When K4Ag2SbBi [#38] is calculated with PBEsol, the heat of formation is -0.3 eV per atom.
We ran PBEsol on Mg2Cd2TeS3 [#8] and found that its volume per atom is 26 Å³/atom.
When Li substituting for Au (12-fold site) in MgAu5Bi [P4/mmm] (1 in 20) is calculated with PBEsol, the DOS near EF (about ±0.4 eV) is 0.352 states/eV per atom.
We ran rev-vdW-DF2 on a 2D sheet of Hf2Sn2PtSe10 [#8] (1-layer) and found that its electron affinity χ is 5.0 eV.
We ran PET-OMAD-S (machine-learned potential) on a neutral V-on-Ti antisite in TiV2Sn [P42/mmc] (32-atom cell, from the pure elements) and found that its formation energy is 0.2 eV.
When the (100) surface plane of matlockite-type BaFI (d_slab = 11.5 Å) is calculated with HSE06@PBE, the computed band gap Eg is 4.5 eV.
When the (001) surface plane of Zr3Ti2N5 [#139] (d_slab = 11.1 Å) is calculated with HSE06, the computed band gap Eg is 0.0 eV.
When the (100) surface plane of SrMn2C2 [#139] (d_slab = 7.1 Å) is calculated with PBEsol, the net magnetization is 0.4 μB per atom.
When YRh2Ga2 [Cmme] is calculated with MS0, the DOS near EF (about ±0.4 eV) is 0.471 states/eV per atom.
We ran r2SCAN on a neutral vacant K site (next to 6 Bi and 8 K) in K5AuBi2 [#166] (32 atoms/cell) and found that its avg. 1NN radial relaxation around the defect (+ outward, − inward) is -0.068 angstrom and its maximum change in position of a host atom is 0.210 angstrom.
When Sr2Pt2In [#15] is calculated with r2SCAN+SOC, the DOS near EF (about ±0.2 eV) is 0.349 states/eV per atom.
When the (110) surface plane of Zr4AuAg [#123] (d_slab = 9.2 Å) is calculated with r2SCAN+rVV10+SOC, the DOS near EF (about ±0.2 eV) is 1.328 states/eV per atom.